Computed values

ScPtGaAl (Cmc21) by r²SCAN-L => mean density of states in a window of roughly ±0.2 eV centred on E_F 0.390 states/eV per atom
Ti5Mo3 (Pmm2) by HISS => mean density of states in a window of roughly ±0.4 eV centred on E_F 0.862 states/eV per atom
Pb2STe (R3m), (11-20) surface, 10.6 Å film by HISS => calculated bandgap energy 1.88 eV
(1 0 0) Rb2TiCl4Br2 surface (I4/mmm), 3.6 Å film by r²SCAN+D3(BJ)-ATM => electron affinity (EA) 4.66 eV